First-principles data

r²SCAN+rVV10 predicts that a surface Ta atom (bonded to H and 10 Ta, and to C of the adsorbate; level with the adsorbate-free surface's top heavy atom; one of 2 alike) beside the adsorbed product of the step GaMe3 → GaMe2* + Me* on Ta(110) (clean surface) (adsorbed at an areal density of 0.81/nm²) (remark: the product may have lower forms) has a bond length Ta-H of 2.31 Å, a shortest bond length Ta-Ta of 2.77 Å, a longest bond length Ta-Ta of 3.35 Å and a bond length Ta-C (to the adsorbate) of 2.39 Å.